Calculated properties

When an ordered monolayer of the thiol C11H24OS (R-SH → RS* + ½ H2, R = 11-hydroxyundecyl) on pristine Cu(111) (surface density 4.55 molecules per nm², 1 in each cell) is calculated with BEEF-vdW on rev-vdW-DF2 geometries (remark: not checked against measurements), the substrate workfunction (WF) before SAM deposition is 4.98 eV.